Simulation summary

HSE06 ΔSCF on r²SCAN+rVV10 geometries predicts that a surface Hf atom (bonded to 6 O, and to N of the adsorbate; 1.5 Å below the adsorbate-free surface's top heavy atom) beside the adsorbed product of the step O-W(NtBu)2(NMe2)* + H2O → O-W(NtBu)2(OH)* + HNMe2 (earlier: W(NtBu)2(NMe2)2 binds at O-H and loses NMe2 as HNMe2) on hydroxyl-covered monoclinic HfO₂(-111) with OH densities of 2.3 nm⁻² (terminal) and 2.3 nm⁻² (bridging) (areal coverage of 0.76 per square nanometer) (remark: its lab check passed, but had no case like this; its calibration, in a metal, may not carry over; the product may have lower forms; less sure for a transition metal in a compound) has a Hf 4f7/2 BE (vs. E_vac of the adsorbate-free surface, one-point calibration to experiment) of 21.56 eV.